Calculated properties

With DFT-PBEsol, we obtain for ordered Ni3Ge0.5Si0.5 [P4/mmm] (-1% biaxial strain in the (001) plane) a volume per atom of 10.6 Å3/atom.
With DFT-PBE, we obtain for Ti2ZrHfN2 [P2_1] (-2.4% biaxial strain in the (010) plane) a mean density of states in a window of roughly ±0.4 eV centred on E_F of 0.523 states/eV per atom, a strain energy E_s of 12.10 meV per atom and a mean in-plane stress σ_∥ (positive = tensile) of -5.273 GPa.
Calculations on BC2N [P222_1] (at 6 GPa) with DFT-PBE yield an ε_s of 6.7.
With DFT-PBEsol, we obtain for Fe8SiGe3 [P-6m2] (at 2.5 GPa) a volume per atom of 11.3 Å3/atom.
With GLLB-SC, we obtain for In2AlN3 [P-3m1] a directionally averaged hole effective mass (harmonic mean) of 0.686 m₀.
Calculations on half-Heusler TiCoSb [F-43m] (-1.2% uniaxial strain along [110]) with DFT-r2SCAN yield a minimum optical phonon frequency ω_min at the Γ point (imaginary modes negative) of 235.6 cm-1, a ⟨ε_∞⟩ of 18.39 and an orientationally averaged refractive index in the long-wavelength limit of 4.288.
Calculations on ScInAlN3 [P3m1] with AM05 yield a CBM effective mass of 0.46 m₀.
With DFT-PBE, we obtain for an isolated sheet of cadmium oxide (CdO) an E_vac − E_F of 4.30 eV.